{"formula": "gallium nitride (GaN)", "case": "manganese substitutional on gallium (MnGa), charge 0, spin 2, about C3v symmetry, nucleus: Ga with 4 N at 1.95 to 1.96 Å, 3.17 Å from the atom with the most spin, mean of 3 alike", "xc": "DD-PBE0 on HSE06 geometries", "⁶⁹Ga quadrupole coupling constant [MHz]": 3.61, "net spin within the atom's Voronoi cell [electrons]": 0.003}